a-SiO2 with a surface OH coverage of 4.1 per nm², tricarbonyl(trimethylenemethane)ruthenium adsorbed on a full inhibitor layer of benzoic acid (bound by PhCOOH + OH* → C7H5O2* + H2O; 3.4 per nm²), less one molecule per cell,, slab cell with a surface area of 1.45 nm² by transition-state theory on optB88-vdW//r²SCAN+rVV10 (remark: not checked against measurements; one patch of a glass that a learned potential made; the slab has a lower form; with estimated vibrations) -> Arrhenius activation energy of molecular desorption at 250 °C 0.97 eV, base-10 logarithm of the rate constant for desorption of the intact molecule in s⁻¹ at 150 °C 6.0, base-10 logarithm of the rate constant for desorption of the intact molecule in s⁻¹ at 250 °C 8.2, base-10 logarithm of the rate constant for desorption of the intact molecule in s⁻¹ at 350 °C 9.7
clean W(110) surface, H2O adsorbed on a full inhibitor layer of butylamine (bound by BuNH2 → C4H10N* + ½ H2; 6.1 per nm²), slab cell with a surface area of 1.48 nm² by transition-state theory on r²SCAN+rVV10 (remark: this method missed its lab check on layers' densities and losses) -> Arrhenius activation energy of molecular desorption at 250 °C 0.00 eV, log10 of the prefactor of molecular desorption in s⁻¹ at 250 °C 12.7, base-10 logarithm of the rate constant for desorption of the intact molecule in s⁻¹ at 150 °C 12.6, base-10 logarithm of the rate constant for desorption of the intact molecule in s⁻¹ at 250 °C 12.7, base-10 logarithm of the rate constant for desorption of the intact molecule in s⁻¹ at 350 °C 12.6, base-10 logarithm of the rate constant for desorption of the intact molecule in s⁻¹ at 450 °C 12.6
Ru(0001)-(2×2)-O (0.25 ML, hcp sites), MoO2Cl2 adsorbed on a full inhibitor layer of butanethiol (bound by BuSH → C4H9S* + ½ H2; 5.7 per nm²), slab cell with a surface area of 1.76 nm² by transition-state theory on optB88-vdW//r²SCAN+rVV10 (remark: not checked against measurements; with estimated vibrations) -> Arrhenius activation energy of molecular desorption at 400 °C 0.51 eV, base-10 logarithm of the rate constant for desorption of the intact molecule in s⁻¹ at 250 °C 11.4, base-10 logarithm of the rate constant for desorption of the intact molecule in s⁻¹ at 400 °C 12.6
clean TiN(100), tricarbonyl(cycloheptatriene)molybdenum adsorbed on a full inhibitor layer of acetylacetone (enol) (bound by Hacac → C5H7O2* + ½ H2; 3.4 per nm²), less one molecule per cell,, slab cell with a surface area of 1.78 nm² by transition-state theory on r²SCAN+rVV10 (remark: not checked against measurements; with estimated vibrations) -> Arrhenius activation energy of molecular desorption at 250 °C 0.85 eV, log10 of the prefactor of molecular desorption in s⁻¹ at 250 °C 20.2, base-10 logarithm of the rate constant for desorption of the intact molecule in s⁻¹ at 150 °C 10.1, base-10 logarithm of the rate constant for desorption of the intact molecule in s⁻¹ at 250 °C 12.0
a-HfO2 with a surface OH coverage of 6.7 per nm², tetrakis(dimethylamido)hafnium adsorbed on a full inhibitor layer of benzotriazole (bound by benzotriazole + OH* → C6H4N3* + H2O; 4.2 per nm²), less one molecule per cell,, slab cell with a surface area of 1.19 nm² by transition-state theory on optB88-vdW//r²SCAN+rVV10 (remark: not checked against measurements; one patch of a glass that a learned potential made; with estimated vibrations) -> Arrhenius activation energy of molecular desorption at 250 °C 0.93 eV, base-10 logarithm of the rate constant for desorption of the intact molecule in s⁻¹ at 150 °C 8.0, base-10 logarithm of the rate constant for desorption of the intact molecule in s⁻¹ at 250 °C 10.1, base-10 logarithm of the rate constant for desorption of the intact molecule in s⁻¹ at 350 °C 11.5
amorphous MoO3 with 4.1 OH per nm² (a model of molybdenum's native oxide), carrying the product of O-H* + Ru(tmm)(CO)3 → O-Ru(CO)3(tmm·H)*, H2 adsorbed, slab cell with a surface area of 1.46 nm² by transition-state theory on optB88-vdW//r²SCAN+rVV10 (remark: not checked against measurements; one patch of a glass that a learned potential made) -> Arrhenius activation energy of molecular desorption at 250 °C 0.12 eV, base-10 logarithm of the rate constant for desorption of the intact molecule in s⁻¹ at 150 °C 11.1, base-10 logarithm of the rate constant for desorption of the intact molecule in s⁻¹ at 250 °C 11.3, base-10 logarithm of the rate constant for desorption of the intact molecule in s⁻¹ at 350 °C 11.5, base-10 logarithm of the rate constant for desorption of the intact molecule in s⁻¹ at 450 °C 11.6
bare Cu(111), tricarbonyl(1,3-cyclohexadiene)ruthenium adsorbed on a full inhibitor layer of acetic acid (bound by AcOH → C2H3O2* + ½ H2; 6.7 per nm²), less one molecule per cell,, 1.48 nm² cell by transition-state theory on r²SCAN+rVV10 (remark: not checked against measurements; with estimated vibrations) -> Arrhenius activation energy of molecular desorption at 250 °C 0.57 eV, log10 of the prefactor of molecular desorption in s⁻¹ at 250 °C 18.1, base-10 logarithm of the rate constant for desorption of the intact molecule in s⁻¹ at 150 °C 11.3, base-10 logarithm of the rate constant for desorption of the intact molecule in s⁻¹ at 250 °C 12.6
hydroxylated hexagonal La2O3(0001), with 10.0 OH per nm², MoO2Cl2 adsorbed on a full inhibitor layer of aniline (bound by aniline + OH* → C6H6N* + H2O; 3.3 per nm²), 1.20 nm² cell by transition-state theory on rev-vdW-DF2//r²SCAN+rVV10 (remark: not checked against measurements; the slab has a lower form; the surface has many forms, and lower ones may exist; with estimated vibrations) -> Arrhenius activation energy of molecular desorption at 400 °C 0.50 eV, base-10 logarithm of the rate constant for desorption of the intact molecule in s⁻¹ at 250 °C 11.6, base-10 logarithm of the rate constant for desorption of the intact molecule in s⁻¹ at 400 °C 12.7
bare Mo(110), MoF6 adsorbed on a full inhibitor layer of (dimethylamino)trimethylsilane (bound by SiMe3(NMe2) → SiC5H14N* + ½ H2; 2.0 per nm²), 1.54 nm² cell by transition-state theory on r²SCAN+rVV10 (remark: not checked against measurements; with estimated vibrations) -> Arrhenius activation energy of molecular desorption at 400 °C 2.69 eV, log10 of the prefactor of molecular desorption in s⁻¹ at 400 °C 16.2, base-10 logarithm of the rate constant for desorption of the intact molecule in s⁻¹ at 250 °C -9.7, base-10 logarithm of the rate constant for desorption of the intact molecule in s⁻¹ at 400 °C -3.9, base-10 logarithm of the rate constant for desorption of the intact molecule in s⁻¹ at 550 °C -0.3
β-Si3N4(0001) surface terminated with 6.0 OH nm⁻² and 6.0 NH nm⁻², MoCl5 adsorbed on a full inhibitor layer of bis(dimethylamino)dimethylsilane (bound by SiMe2(NMe2)2 + H* → SiC4H12N* + C2H7N; 2.0 per nm²), slab cell with a surface area of 1.50 nm² by transition-state theory on r²SCAN+rVV10 (remark: not checked against measurements; the slab has a lower form; with estimated vibrations) -> Arrhenius activation energy of molecular desorption at 400 °C 0.51 eV, log10 of the prefactor of molecular desorption in s⁻¹ at 400 °C 16.5, base-10 logarithm of the rate constant for desorption of the intact molecule in s⁻¹ at 250 °C 11.6, base-10 logarithm of the rate constant for desorption of the intact molecule in s⁻¹ at 400 °C 12.7